missing O atom with added H near the Al2O3-on-As-terminated-In0.5Ga0.5As(001) interface, located 5.2 Å into the amorphous Al2O3 film from interface 1, the upper As-terminated (001) In0.5Ga0.5As surface
functional: HSE06
remark: one site in one model; one charge is only metastable; the passivant doesn't stay bonded at the defect; includes a wider rearrangement of the stack; this method missed its lab check
transition level above valence band of In0.5Ga0.5As (+3/+1): -0.49 eV

a P vacancy with added H near the interface of pseudomorphic In0.5Ga0.5As on InP(001), 2.3 Å into the InP from interface 1
functional: HSE06
remark: one site in one model; this method missed its lab check
transition level above valence band of In0.5Ga0.5As (+2/0): 0.27 eV